Computed values

amorphous indium-gallium oxide (2:1 In:Ga), In atom (bonded to 6 O at 2.08 to 2.44 Å) (the higher in coupling of 2 such), undefected host, quenched structure no. 6 by HSE06 on r2SCAN geometries (remark: such values missed their lab check, which had only other elements; a learned potential made the glass; the sign means little, as η is near 1) => C_Q(¹¹⁵In) 297 MHz
low-density a-InGaZnO4 model with ρ = 4.75 g·cm⁻³, O atom (neighbours Ga at 1.85 Å (which has 4 O), In at 2.09 Å (4 O), Zn at 2.10 Å (4 O), In at 2.28 Å (6 O); 3.11 Å from the defect) at an O vacancy holding one H (charge 0; as H on metal; the missing O was bonded to 3 In; nearest metals In at 1.8 Å, In at 2.0 Å, In at 2.2 Å, Zn at 3.1 Å and Zn at 3.3 Å) by r²SCAN (remark: a learned potential made the glass; it may ionize in a larger cell; this form is never the stable one in HSE06) => local s spin magnetization inside the PAW sphere 0.006 electrons, l = 1 projected spin population in the atom's PAW augmentation sphere 0.047 electrons